Computed values

According to HSE06 on r²SCAN geometries, an In atom (bonded to 5 O; 3.93 Å from the defect) at an O vacancy holding two H (charge +2; as one H on metal and a hydroxyl; the missing O was bonded to 2 In and 1 Zn; nearest metals Zn at 1.9 Å, In at 2.3 Å, In at 2.5 Å, Zn at 2.7 Å and In at 3.4 Å) in amorphous In-Zn oxide (In:Zn = 5:1) (remark: such values missed their lab check, which had only other elements; a learned potential made the glass; the sign means little, as η is near 1) has a C_Q(¹¹⁵In) of -223 MHz. At the LAK on r²SCAN geometries level, an In atom (bonded to 5 O; 3.56 Å from the defect) at an O vacancy (charge +2; the missing O was bonded to 3 In; nearest metals In at 2.0 Å, In at 2.3 Å, Zn at 3.3 Å, In at 3.3 Å and In at 3.6 Å) in a-InZnO (In:Zn = 2:1) (remark: such values missed their lab check, which had only other elements; a learned potential made the glass; the structure isn't a minimum in HSE06; includes a lasting rearrangement of the glass) shows a C_Q(¹¹⁵In) of 123 MHz. According to r²SCAN, an In atom (with a share of the trapped electrons; neighbours O at 2.13, 2.16, 2.20 and 2.43 Å; nearest metal Zn at 2.80 Å; 2.62 Å from the defect) at interstitial H (charge -1; as a hydroxyl; nearest metals Zn at 2.3 Å, Zn at 2.4 Å, Ga at 2.6 Å, In at 2.6 Å and In at 3.0 Å) in amorphous In-Ga-Zn oxide (In:Ga:Zn = 1:3:2) (remark: such values missed their lab check, which had only other elements; a learned potential made the glass; metals trap two of the electrons, and in HSE06 such forms are almost never as stable as charge +1) has a C_Q(¹¹⁵In) of -189 MHz and an electric-field-gradient (EFG) asymmetry η of 0.84. At the r²SCAN level, an In atom (bonded to 5 O; to 6 O without the defect; 2.06 Å from the defect) at an O vacancy with one H 2.1 Å away (charge -1; as H on metal; the missing O was bonded to 3 In; the metals nearest to the vacant site are In at 1.8 Å, In at 2.1 Å, In at 2.5 Å, In at 3.7 Å and In at 3.7 Å) in a-In–Ga–Zn–O with cation ratio In:Ga:Zn = 3:1:2 (remark: such values missed their lab check, which had only other elements; a learned potential made the glass; the structure isn't a minimum in HSE06; it may ionize in a larger cell; metals trap two of the electrons, and in HSE06 such forms are almost never as stable as charge +1) shows a C_Q(¹¹⁵In) of 266 MHz and an electric-field-gradient (EFG) asymmetry η of 0.33.